Simulation summary

With r2SCAN meta-GGA, we obtain for MgAu2S4O16 in Fdd2, No. 43 (remark: signs depend on the cell's orientation) a Pockels tensor component r13 (electronic part) of -0.52 pm/V, a Pockels tensor component r33 (electronic part) of -0.35 pm/V, a Pockels tensor component r51 (electronic part) of -0.55 pm/V, a Pockels tensor component r23 (electronic part) of -0.06 pm/V and a Pockels tensor component r42 (electronic part) of -0.04 pm/V.
Calculations on ordered Ga0.25Al0.75N in Cm, No. 8 with r2SCAN meta-GGA (remark: signs depend on the cell's orientation) yield a Pockels tensor component r51 (electronic part) of 0.06 pm/V, a Pockels tensor component r11 (electronic part) of 0.30 pm/V, a Pockels tensor component r13 (electronic part) of 0.06 pm/V, a Pockels tensor component r21 (electronic part) of 0.00 pm/V, a Pockels tensor component r33 (electronic part) of 0.02 pm/V and a Pockels tensor component r62 (electronic part) of 0.00 pm/V.